Formula & Symmetry & Theory & ΔE$_f$ [eV atom⁻¹] & experiment \\
\hline
hexagonal Ti$_2$GeH & P6$_3$/mmc & r2SCAN meta-GGA & -0.40 & - \\
hexagonal Sc$_2$InC & P6$_3$/mmc & r2SCAN meta-GGA & -0.68 & - \\
anti-Ruddlesden-Popper Sr4P2O & I4/mmm & r²SCAN+rVV10 & -1.81 & - \\
tetragonal NiCuAl & P4mm & r2SCAN meta-GGA & -0.39 & - \\
tetragonal Y$_4$ZnS$_3$ & I4/mmm & r2SCAN meta-GGA & -1.80 & - \\
tetragonal Sc$_5$BS$_4$ & I4/m & r2SCAN meta-GGA & -1.87 & - \\
monoclinic TlV$_3$O$_9$ & C2/c & r2SCAN meta-GGA & -2.16 & - \\
ilmenite-type ZnMnO$_3$ & - & r2SCAN meta-GGA & -1.89 & - \\
monoclinic RuGe$_2$ & C2/m & r2SCAN meta-GGA & -0.23 & - \\
tetragonal La$_4$BiTe$_7$ & P-4m2 & r²SCAN+rVV10 & -1.60 & - \\
rhombohedral Cd$_2$TeSe & R3m & r²SCAN+rVV10 & -0.60 & - \\
rhombohedral Rb$_4$MgCl$_6$ & R-3c & r²SCAN+rVV10 & -2.30 & - \\
tetragonal Mn$_6$Ga$_2$C & P4/mmm & r2SCAN meta-GGA & -0.16 & - \\
scheelite KReO$_4$ & - & HSE06 hybrid DFT & -1.87 & formation enthalpy = -264.02 kcal/mol, or -1.9082 eV/atom (298 K) \\
tetragonal MoAlSi & I4mm & r2SCAN meta-GGA & -0.31 & - \\
orthorhombic SrGd$_2$O$_4$ & Pnma & r2SCAN meta-GGA & -3.51 & - \\
monoclinic Al$_2$V$_2$O$_7$ & C2/c & r²SCAN+U & -2.81 & - \\
michenerite (BiPdTe) & - & r2SCAN meta-GGA & -0.35 & - \\
hexagonal Ni$_2$SbTe & P-6m2 & DFT (PBEsol) & -0.26 & - \\
hexagonal AgScO$_2$ & P6$_3$/mmc & r2SCAN meta-GGA & -2.51 & - \\
HoFe2B2 & I4/mmm & r2SCAN meta-GGA & -0.37 & - \\
tetragonal Sr$_3$Nb$_2$O$_7$ & P4$_2$/mnm & r2SCAN meta-GGA & -3.07 & - \\
tetragonal Sc$_4$Al$_2$O & I4/mmm & r2SCAN meta-GGA & -1.14 & - \\
beta-SnS & - & r²SCAN+rVV10 & -0.50 & SnS (Pnma): formation enthalpy = -100 kJ/mol, or -0.518 eV/atom (298 K) \\